First-principles data

olivine-type NaHoGeO4, at 300 K / DFT (r2SCAN) / lattice thermal conductivity 4.7 W m-1 K-1 / phonon thermal conductivity of the isotopically pure crystal 4.7 W m-1 K-1 / lattice contribution to the thermal conductivity with 100 nm grains 3.1 W m-1 K-1 / lattice thermal diffusivity (D_lat) 2.0 mm²/s / CV per unit volume 2.36 MJ/(m³ K) / heat-capacity-weighted anharmonic phonon linewidth as a percentage of frequency 2.0
BaYTe2F (space group P4/mmm), at 300 K / r2SCAN+rVV10 / lattice thermal conductivity 3.1 W m-1 K-1 / phonon thermal conductivity of the isotopically pure crystal 3.1 W m-1 K-1 / lattice contribution to the thermal conductivity with 100 nm grains 2.7 W m-1 K-1 / lattice thermal diffusivity (D_lat) 2.5 mm²/s / CV per unit volume 1.26 MJ/(m³ K) / heat-capacity-weighted anharmonic phonon linewidth as a percentage of frequency 3.7
SrZnO2 (space group R-3m), at 600 K / DFT (r2SCAN) / lattice thermal conductivity 5.0 W m-1 K-1 / phonon thermal conductivity of the isotopically pure crystal 5.1 W m-1 K-1 / lattice contribution to the thermal conductivity with 100 nm grains 3.9 W m-1 K-1 / lattice thermal diffusivity (D_lat) 2.4 mm²/s / CV per unit volume 2.09 MJ/(m³ K) / heat-capacity-weighted anharmonic phonon linewidth as a percentage of frequency 4.7
Al3CrS6 (space group R3), at 300 K / DFT (r2SCAN) / a-axis phonon thermal conductivity κph 7.8 W m-1 K-1 / b-axis lattice thermal conductivity 7.8 W m-1 K-1 / lattice thermal conductivity κl in the c direction 5.3 W m-1 K-1
half-Heusler ScPdBi, at 600 K / DFT (r2SCAN) / lattice thermal conductivity 4.3 W m-1 K-1 / phonon thermal conductivity of the isotopically pure crystal 4.3 W m-1 K-1 / lattice contribution to the thermal conductivity with 100 nm grains 2.6 W m-1 K-1 / lattice thermal diffusivity (D_lat) 2.3 mm²/s / CV per unit volume 1.82 MJ/(m³ K) / heat-capacity-weighted anharmonic phonon linewidth as a percentage of frequency 1.6
SrPtRuO6 (space group P312), at 300 K / DFT (r2SCAN) (remark: metallic, and in good metals electrons carry most of the heat; the lattice part leaves out scattering by electrons, so may be too high) / lattice thermal conductivity 5.6 W m-1 K-1 / phonon thermal conductivity of the isotopically pure crystal 5.6 W m-1 K-1 / lattice contribution to the thermal conductivity with 100 nm grains 4.1 W m-1 K-1 / lattice thermal diffusivity (D_lat) 2.4 mm²/s / CV per unit volume 2.30 MJ/(m³ K) / heat-capacity-weighted anharmonic phonon linewidth as a percentage of frequency 1.7
YNi2SbO6 (space group R3), at 600 K / r2SCAN+U / a-axis phonon thermal conductivity κph 4.2 W m-1 K-1 / b-axis lattice thermal conductivity 4.2 W m-1 K-1 / lattice thermal conductivity κl in the c direction 4.3 W m-1 K-1
high-temperature monoclinic BiPO4, at 300 K / DFT (r2SCAN) / a-axis phonon thermal conductivity κph 3.0 W m-1 K-1 / b-axis lattice thermal conductivity 2.6 W m-1 K-1 / lattice thermal conductivity κl in the c direction 4.0 W m-1 K-1
Ba4SrTe5 (space group R-3m), at 600 K / r2SCAN+rVV10 / a-axis phonon thermal conductivity κph 2.8 W m-1 K-1 / b-axis lattice thermal conductivity 2.8 W m-1 K-1 / lattice thermal conductivity κl in the c direction 2.7 W m-1 K-1
CaPtGeO6 (space group P-31c), at 600 K / DFT (r2SCAN) / lattice thermal conductivity 4.5 W m-1 K-1 / phonon thermal conductivity of the isotopically pure crystal 4.5 W m-1 K-1 / lattice contribution to the thermal conductivity with 100 nm grains 3.6 W m-1 K-1 / lattice thermal diffusivity (D_lat) 1.5 mm²/s / CV per unit volume 3.07 MJ/(m³ K) / heat-capacity-weighted anharmonic phonon linewidth as a percentage of frequency 3.0
CaHgO2 (space group R-3m), at 600 K / DFT (r2SCAN) / a-axis phonon thermal conductivity κph 6.6 W m-1 K-1 / b-axis lattice thermal conductivity 6.6 W m-1 K-1 / lattice thermal conductivity κl in the c direction 9.6 W m-1 K-1
Pd2P2O7 (space group C2/c), at 300 K / DFT (r2SCAN) / a-axis phonon thermal conductivity κph 9.2 W m-1 K-1 / b-axis lattice thermal conductivity 5.9 W m-1 K-1 / lattice thermal conductivity κl in the c direction 6.1 W m-1 K-1
GaSbO4 (space group Cmmm), at 600 K / DFT (r2SCAN) / lattice thermal conductivity 14 W m-1 K-1 / phonon thermal conductivity of the isotopically pure crystal 15 W m-1 K-1 / lattice contribution to the thermal conductivity with 100 nm grains 10 W m-1 K-1 / lattice thermal diffusivity (D_lat) 4.1 mm²/s / CV per unit volume 3.50 MJ/(m³ K) / heat-capacity-weighted anharmonic phonon linewidth as a percentage of frequency 2.2
SrCa5S6 (space group C2/m), at 300 K / DFT (r2SCAN) / lattice thermal conductivity 9.6 W m-1 K-1 / phonon thermal conductivity of the isotopically pure crystal 9.9 W m-1 K-1 / lattice contribution to the thermal conductivity with 100 nm grains 5.8 W m-1 K-1 / lattice thermal diffusivity (D_lat) 6.0 mm²/s / CV per unit volume 1.61 MJ/(m³ K) / heat-capacity-weighted anharmonic phonon linewidth as a percentage of frequency 0.78
Ca3Al2As4 (space group Pnnm), at 600 K / DFT (r2SCAN) / a-axis phonon thermal conductivity κph 1.3 W m-1 K-1 / b-axis lattice thermal conductivity 1.5 W m-1 K-1 / lattice thermal conductivity κl in the c direction 3.3 W m-1 K-1
Sr3Ga2P4 (space group C2/c), at 600 K / DFT (r2SCAN) / lattice thermal conductivity 1.2 W m-1 K-1 / phonon thermal conductivity of the isotopically pure crystal 1.2 W m-1 K-1 / lattice contribution to the thermal conductivity with 100 nm grains 0.96 W m-1 K-1 / lattice thermal diffusivity (D_lat) 0.73 mm²/s / CV per unit volume 1.63 MJ/(m³ K) / heat-capacity-weighted anharmonic phonon linewidth as a percentage of frequency 3.9
Sr2P2S6 (space group P2_1/c), at 600 K / DFT (r2SCAN) / lattice thermal conductivity 0.91 W m-1 K-1 / phonon thermal conductivity of the isotopically pure crystal 0.91 W m-1 K-1 / lattice contribution to the thermal conductivity with 100 nm grains 0.75 W m-1 K-1 / lattice thermal diffusivity (D_lat) 0.55 mm²/s / CV per unit volume 1.64 MJ/(m³ K) / heat-capacity-weighted anharmonic phonon linewidth as a percentage of frequency 5.2
CaRuO4 (space group P-1), at 600 K / DFT (r2SCAN) / lattice thermal conductivity 1.8 W m-1 K-1 / phonon thermal conductivity of the isotopically pure crystal 1.8 W m-1 K-1 / lattice contribution to the thermal conductivity with 100 nm grains 1.7 W m-1 K-1 / lattice thermal diffusivity (D_lat) 0.60 mm²/s / CV per unit volume 2.99 MJ/(m³ K) / heat-capacity-weighted anharmonic phonon linewidth as a percentage of frequency 6.2
MnGa2Se2S2 (space group P1), at 300 K / DFT (r2SCAN) / a-axis phonon thermal conductivity κph 7.1 W m-1 K-1 / b-axis lattice thermal conductivity 7.3 W m-1 K-1 / lattice thermal conductivity κl in the c direction 9.9 W m-1 K-1
Ta2S (space group Pbcm), at 600 K / DFT (r2SCAN) (remark: metallic, and in good metals electrons carry most of the heat; the lattice part leaves out scattering by electrons, so may be too high) / a-axis phonon thermal conductivity κph 4.0 W m-1 K-1 / b-axis lattice thermal conductivity 5.8 W m-1 K-1 / lattice thermal conductivity κl in the c direction 2.1 W m-1 K-1
Bi2CuIrO8 (space group Cmmm), at 300 K / DFT (r2SCAN) (remark: metallic, and in good metals electrons carry most of the heat; the lattice part leaves out scattering by electrons, so may be too high) / lattice thermal conductivity 6.7 W m-1 K-1 / phonon thermal conductivity of the isotopically pure crystal 6.7 W m-1 K-1 / lattice contribution to the thermal conductivity with 100 nm grains 4.8 W m-1 K-1 / lattice thermal diffusivity (D_lat) 2.5 mm²/s / CV per unit volume 2.70 MJ/(m³ K) / heat-capacity-weighted anharmonic phonon linewidth as a percentage of frequency 2.7
BaSrAs2 (space group P-62m), at 300 K / r2SCAN+rVV10 / a-axis phonon thermal conductivity κph 3.0 W m-1 K-1 / b-axis lattice thermal conductivity 3.0 W m-1 K-1 / lattice thermal conductivity κl in the c direction 3.2 W m-1 K-1
YScO3 (space group R-3), at 300 K / DFT (r2SCAN) / lattice thermal conductivity 9.7 W m-1 K-1 / phonon thermal conductivity of the isotopically pure crystal 9.7 W m-1 K-1 / lattice contribution to the thermal conductivity with 100 nm grains 5.5 W m-1 K-1 / lattice thermal diffusivity (D_lat) 3.9 mm²/s / CV per unit volume 2.52 MJ/(m³ K) / heat-capacity-weighted anharmonic phonon linewidth as a percentage of frequency 1.7; vs experiment: YScO3 (cubic sesquioxide, Ia-3): thermal conductivity 4.1 W/(m K) (single crystal, undoped)
MgRh2IrO6 (space group R3), at 600 K / DFT (r2SCAN) / a-axis phonon thermal conductivity κph 9.6 W m-1 K-1 / b-axis lattice thermal conductivity 9.6 W m-1 K-1 / lattice thermal conductivity κl in the c direction 8.6 W m-1 K-1
alpha-FeP4, at 300 K / DFT (r2SCAN) / lattice thermal conductivity 34 W m-1 K-1 / phonon thermal conductivity of the isotopically pure crystal 35 W m-1 K-1 / lattice contribution to the thermal conductivity with 100 nm grains 17 W m-1 K-1 / lattice thermal diffusivity (D_lat) 15 mm²/s / CV per unit volume 2.30 MJ/(m³ K) / heat-capacity-weighted anharmonic phonon linewidth as a percentage of frequency 0.20
Zr3Ni4Bi4 (space group I-42m), at 300 K / DFT (r2SCAN) / lattice thermal conductivity 6.3 W m-1 K-1 / phonon thermal conductivity of the isotopically pure crystal 6.4 W m-1 K-1 / lattice contribution to the thermal conductivity with 100 nm grains 3.3 W m-1 K-1 / lattice thermal diffusivity (D_lat) 3.4 mm²/s / CV per unit volume 1.84 MJ/(m³ K) / heat-capacity-weighted anharmonic phonon linewidth as a percentage of frequency 0.62
AuSbO3 (space group C2/m), at 600 K / DFT (r2SCAN) / a-axis phonon thermal conductivity κph 7.0 W m-1 K-1 / b-axis lattice thermal conductivity 4.8 W m-1 K-1 / lattice thermal conductivity κl in the c direction 7.7 W m-1 K-1
LiGa(SeO3)2 (space group I-42d), at 300 K / DFT (r2SCAN) / lattice thermal conductivity 3.3 W m-1 K-1 / phonon thermal conductivity of the isotopically pure crystal 3.3 W m-1 K-1 / lattice contribution to the thermal conductivity with 100 nm grains 2.4 W m-1 K-1 / lattice thermal diffusivity (D_lat) 1.5 mm²/s / CV per unit volume 2.22 MJ/(m³ K) / heat-capacity-weighted anharmonic phonon linewidth as a percentage of frequency 2.2
BaY2ZnO5 (space group Pnma), at 600 K / DFT (r2SCAN) / a-axis phonon thermal conductivity κph 1.8 W m-1 K-1 / b-axis lattice thermal conductivity 2.3 W m-1 K-1 / lattice thermal conductivity κl in the c direction 1.9 W m-1 K-1
CdHPO3 (space group R-3), at 300 K / DFT (r2SCAN) / a-axis phonon thermal conductivity κph 1.8 W m-1 K-1 / b-axis lattice thermal conductivity 1.8 W m-1 K-1 / lattice thermal conductivity κl in the c direction 2.1 W m-1 K-1
LaCrOS2 (space group Pnma), at 300 K / DFT (r2SCAN) / lattice thermal conductivity 7.0 W m-1 K-1 / phonon thermal conductivity of the isotopically pure crystal 7.1 W m-1 K-1 / lattice contribution to the thermal conductivity with 100 nm grains 4.6 W m-1 K-1 / lattice thermal diffusivity (D_lat) 3.5 mm²/s / CV per unit volume 2.04 MJ/(m³ K) / heat-capacity-weighted anharmonic phonon linewidth as a percentage of frequency 0.94
Rh2(SeO3)3 (space group P6_3/m), at 300 K / DFT (r2SCAN) / lattice thermal conductivity 6.9 W m-1 K-1 / phonon thermal conductivity of the isotopically pure crystal 7.0 W m-1 K-1 / lattice contribution to the thermal conductivity with 100 nm grains 3.6 W m-1 K-1 / lattice thermal diffusivity (D_lat) 3.2 mm²/s / CV per unit volume 2.16 MJ/(m³ K) / heat-capacity-weighted anharmonic phonon linewidth as a percentage of frequency 1.8